DFT results

Q: What does r2SCAN give for NiPPt5 (space group P4/mmm)?
A: The heat of formation is -0.25 eV atom⁻¹.

Task: estimate the r²SCAN + spin-orbit coupling result for Hg(ClO4)2·6H2O (space group P-3m1).
Answer: magnitude of the valence-band spin splitting 0.00 meV, valence-band spin-splitting coefficient α 0.00 eV Å, conduction-electron spin splitting 0.00 meV and spin-splitting coefficient α_CB 0.00 eV Å